Computed values

Crystal & System & Functional & Remark & Result \\
\hline
a free-standing (001) film of 4 cation layers cut from polar orthorhombic (Pca21) Hf0.5Zr0.5O2 & polar axis c, Hf and Zr in alternate planes, 1×2 cell, with 1 × (O²⁻ added on the positive face and O²⁻ taken off on the negative face) per 53 Å² cell & HSE06 on r²SCAN+rVV10 geometries & not checked against measurements; it may have no barrier to the lower form; only metastable & surface energy (mean of both faces) 1.84 J/m²; energy relative to the bulk monoclinic (P21/c) phase 825.6 meV per cation; vacuum level at the polarization's positive face minus that at its negative face 0.82 eV \\
CHF3 on α-cristobalite SiO2(101) with 2.4 trimethylsiloxy and 2.4 OH groups per nm² & molecular adsorption, coverage 0.61 nm⁻² & r²SCAN+rVV10 & one of several forms of this termination & shortest nonbonded distance from adsorbate F to surface H 2.21 Å; largest change in C-F bond length on adsorption 0.006 Å; largest change in C-H bond length on adsorption -0.003 Å \\
conversion of Ni(PF3)4(g) + Si2H6(g) into NiSi2(s) + 4 PF3(g) + 3 H2(g) & - & ωB97M(2) with measured sublimation enthalpies and rev-vdW-DF2's formation energy of the solid & the same calculation in ωB97M-V missed its lab check & reaction enthalpy at 298 K 2.12 eV \\
hcp Ru(0001) / Pnma Rh2Si(010) junction & bottom-to-top order, 12:2 surface-cell match, maximum strain 2.4%, 3° twist between close-packed rows of successive crystals & PBEsol + Landauer transport & the same calculation in r2SCAN missed its lab check on sharp joins of pure metals; an idealized interface & specific resistance 1.98 fΩ m²; mean electron reflection probability (incident from the lower Ru) 81.6 %; mean electron reflection probability (incident from the upper Rh2Si) 38.2 %; Landauer conductance per area 0.3030 ×10¹⁵ S/m² \\
aqueous-phase scission of the silicon–oxygen bond in Si(OSiH3)(OH)2-OSiH3 (a molecular model for SiO2) by the H2PO4⁻ ion & 3 added explicit waters, c(etchant) = 1 mol/L, along the associative path & ωB97M-V/SMD//B3LYP-D4 & this method missed its lab check & Gibbs energy barrier at 25 °C (largest rise from the reactants or any minimum reached first) 56.0 kJ/mol; log10 of the Eyring rate per bond in s⁻¹ (25 °C, 1 mol/L of etchant) 3.0; log10 of the second-order Eyring rate constant per bond in L mol⁻¹ s⁻¹ (25 °C, dilute limit) 3.0 \\
a-InGaZnO4 (cooling rate 3 K/ps) & O atom (bonded to 1 Ga and 2 Zn; to 2 In and 2 Zn without the defect; 1.72 Å from the defect) at an O vacancy (charge +2; the missing O was bonded to 2 Ga and 1 Zn; nearest metals Ga at 1.9 Å, Zn at 1.9 Å, Ga at 2.0 Å, Zn at 3.2 Å and Zn at 3.3 Å) & HSE06 on r²SCAN geometries & such values missed their lab check; a learned potential made the glass & quadrupole coupling C_Q of ¹⁷O 5.14 MHz \\
bare C54-TiSi2(001) & B atom (bonded to 3 Cl, and to Si of the surface) of intact adsorbed BCl3, coverage 0.64 per nm² & r²SCAN+rVV10 & the thin slab distorts; the surface is metastable, as it has a lower form & shortest bond length B-Cl 1.90 Å; longest bond length B-Cl 1.91 Å; bond length B-Si (to the surface) 2.01 Å; height above the adsorbate-free surface's top heavy atom 1.9 Å \\
single Mo adatom on Cu(111) with Bi in a quarter of its top layer & - & GGA-PBEsol & the same calculation in r2SCAN+rVV10 missed its lab check on metal adatoms; the adatom is metastable, as it's lower once it enters or rearranges the surface; functionals disagree on its spin; the added element's arrangement is assumed & adsorption energy from the free atom (negative if bound) -3.292 eV \\
Se adatom on freestanding monolayer 1T-SnSe2 & - & HSE & such values missed their lab check & transition level above valence band (+2/0) 0.43 eV; transition level below conduction band (+2/0) 1.09 eV; transition level relative to the vacuum level (+2/0) -6.14 eV \\
one Li atom on a free-standing 1H-MoSe2 monolayer with a top-bottom Se vacancy pair at the closest possible separation & adsorbed state, relaxed & r²SCAN+rVV10 & this method missed its lab check & distance from the sheet's mid-plane 2.49 Å \\
gas-phase reaction Zr(NMe2)(OH)3 → Zr(NMe2)(OH)2 + OH & - & ωB97M(2)//PBE0-D3(BJ) & not checked against measurements & bond dissociation enthalpy at 298 K 516.5 kJ/mol \\
stepped silicon (001)-(2×1) surface, rebonded SB edge structure, all other surface sites capped by H & reaction SiHCl(g) → SiHCl* (addition to dangling bonds; the Si atom bridges the two sites) at two neighbouring rebonded atoms at a step's foot (bare Si and bare Si), A = 4.73 nm² per surface cell & rev-vdW-DF2//r²SCAN+rVV10 & not checked against measurements; its electronic state is in doubt; one of the step's bonds has already formed & adsorption energy before reaction (negative if bound) -1.99 eV \\